Task: estimate the r2SCAN+U result for Co1 Cr1 Ni1 O4 (P41).
Answer: electron effective mass m* 1.90 m_0

Task: estimate the r²SCAN result for Cu1 H6 O14 Pb4 S2 (P-1).
Answer: electron effective mass m* 37.00 m_0